We ran PBEsol on a neutral Ru-on-Cu antisite in Co2CuRu (P4/mmm) (32-atom host supercell) and found that its density of states N(E) averaged over approximately EF ± 0.4 eV is 1.293 states/eV per atom, its electron spin polarization in an energy window around EF is -26.23 %, its total magnetic moment per cell is 32.3 μ_B and its maximum local spin moment is 1.615 μ_B.
We ran LDA on a neutral Si-on-Ni antisite in Hf2NiSi3 (Fmmm) (36-atom host supercell) and found that its density of states N(E) averaged over approximately EF ± 0.4 eV is 0.331 states/eV per atom.
When Al3Pd5 (Pbam) is calculated with rMS-RPBEl, the density of states N(E) averaged over approximately EF ± 0.4 eV is 0.327 states/eV per atom.
When CrNi7 (Fm-3m) is calculated with r²SCAN+rVV10, the density of states N(E) averaged over approximately EF ± 0.4 eV is 1.201 states/eV per atom, the electron spin polarization in an energy window around EF is -27.42 % and the maximum local spin moment is 2.704 μ_B.
We ran r2SCAN on AgAl7 (Fm-3m) and found that its density of states N(E) averaged over approximately EF ± 0.4 eV is 0.326 states/eV per atom.
When OP2Ti6 (C2/m) is calculated with PBEsol, the density of states N(E) averaged over approximately EF ± 0.4 eV is 0.660 states/eV per atom.
When Nb2S5SeW (Cm) is calculated with rev-vdW-DF2, the density of states N(E) averaged over approximately EF ± 0.4 eV is 0.609 states/eV per atom.
We ran r2SCAN on Cu3Ta4 (P6/mmm) and found that its density of states N(E) averaged over approximately EF ± 0.4 eV is 0.761 states/eV per atom.
When a neutral vacancy on the Ni sublattice (site 5 of 5) in CrCuNi14 (P4/mmm) (32-atom host supercell) is calculated with PBEsol, the density of states N(E) averaged over approximately EF ± 0.4 eV is 1.571 states/eV per atom, the electron spin polarization in an energy window around EF is -29.39 %, the total magnetic moment per cell is 13.85 μ_B and the maximum local spin moment is 1.087 μ_B.
When Ga substituting for In in BaAu2InBi (I-4m2) (1 in 5) is calculated with PBEsol, the density of states N(E) averaged over approximately EF ± 0.4 eV is 0.463 states/eV per atom.
When In5PdZr (P4/mmm) is calculated with BEEF-vdW, the density of states N(E) averaged over approximately EF ± 0.4 eV is 0.523 states/eV per atom.
We ran TM on Pt replacing Ni (next to 8 Ni and 4 Si) in Ni6SiV (P4/mmm) (16.7% Pt doping) (remark: doubtful: the average over energy may be far from the value at the Fermi level itself, and can even change the other way) and found that its density of states N(E) averaged over approximately EF ± 0.4 eV is 0.877 states/eV per atom.
We ran PBEsol on a neutral He interstitial in Zr4PN2 (Cmcm) (28-atom cell) and found that its density of states N(E) averaged over approximately EF ± 0.4 eV is 0.431 states/eV per atom.
We ran OFR2 on Pb replacing Ga (next to 3 N) in AlAsGaN (Cm) (substitution level 1/9) and found that its density of states N(E) averaged over approximately EF ± 0.4 eV is 0.125 states/eV per atom.
When Al4Ba2Ga3Ge (P-4m2) is calculated with BEEF-vdW, the density of states N(E) averaged over approximately EF ± 0.4 eV is 0.274 states/eV per atom.
When Mg8Pt2Bi3 (Cmmm) is calculated with BLYP, the density of states N(E) averaged over approximately EF ± 0.4 eV is 0.329 states/eV per atom.
We ran HSE06 on Ca4InSb (P4/mmm) and found that its density of states N(E) averaged over approximately EF ± 0.4 eV is 0.238 states/eV per atom.
When a neutral vacancy on the Mn sublattice (site 2 of 2) in Mn2Nb (P63/mmc) (36-atom host supercell) is calculated with OFR2, the density of states N(E) averaged over approximately EF ± 0.4 eV is 1.371 states/eV per atom.
When CuMo9NiPt (P4mm) is calculated with PBEsol, the density of states N(E) averaged over approximately EF ± 0.4 eV is 0.764 states/eV per atom.
We ran BEEF-vdW on Cu replacing Co (next to 8 Co and 4 Nb) in Co5NbNiTa (P4/mmm) (substitution level 1/20) and found that its density of states N(E) averaged over approximately EF ± 0.4 eV is 0.767 states/eV per atom, its electron spin polarization in an energy window around EF is -37.05 %, its total magnetic moment per cell is 7.876 μ_B and its maximum local spin moment is 0.545 μ_B.
When Ru replacing Rh in PdRh2 (I4/mmm) (substitution level 1/18) is calculated with r2SCAN, the density of states N(E) averaged over approximately EF ± 0.4 eV is 1.525 states/eV per atom.
When Ni2ScY5Zn4 (C2/m) is calculated with HSE06, the density of states N(E) averaged over approximately EF ± 0.4 eV is 0.525 states/eV per atom.
When a neutral Sn interstitial in NiSn2 (Fm-3m) (24-atom cell) is calculated with rev-vdW-DF2 (remark: doubtful), the density of states N(E) averaged over approximately EF ± 0.4 eV is 0.492 states/eV per atom.
We ran optB88-vdW on Ni4Ti (I4/m) and found that its density of states N(E) averaged over approximately EF ± 0.4 eV is 1.257 states/eV per atom.
When Ba2Ge3PdZn4 (C222) is calculated with r²SCAN+SOC, the density of states N(E) averaged over approximately EF ± 0.4 eV is 0.256 states/eV per atom.
When Na2Ni2S4Ti (P-1) is calculated with HSE06 (remark: doubtful: the run may have ended in a false, metastable or unconverged electronic or spin state), the density of states N(E) averaged over approximately EF ± 0.4 eV is 0.316 states/eV per atom.
When Ta replacing Y (next to 3 As, 2 Bi and 1 Se) in As2BiSeY4 (P2/m) (substitution level 1/16) is calculated with N12, the density of states N(E) averaged over approximately EF ± 0.4 eV is 0.330 states/eV per atom.
When S replacing Sb in ordered CaAuP0.5Sb0.5 (P3m1) (substitution level 1/9) is calculated with SOGGA11, the density of states N(E) averaged over approximately EF ± 0.4 eV is 0.306 states/eV per atom.
When neutral interstitial Sc in Cu5Ni5Sc2 (Pmmm) (24-atom host supercell) is calculated with optPBE-vdW, the density of states N(E) averaged over approximately EF ± 0.4 eV is 0.674 states/eV per atom.
We ran r²SCAN+rVV10 on Si3Ti5 (P63/mcm) and found that its density of states N(E) averaged over approximately EF ± 0.4 eV is 0.634 states/eV per atom.
When a neutral vacancy on the Co sublattice in CoInS3Ti (P21/m) (36-atom host supercell) is calculated with optPBE-vdW, the density of states N(E) averaged over approximately EF ± 0.4 eV is 0.433 states/eV per atom, the electron spin polarization in an energy window around EF is -15.61 %, the total magnetic moment per cell is 7.209 μ_B and the maximum local spin moment is 1.404 μ_B.
We ran HSE06 on Ag replacing Zn in Ca3Mg7Zn2 (R-3m) (substitution level 1/8) and found that its density of states N(E) averaged over approximately EF ± 0.4 eV is 0.488 states/eV per atom.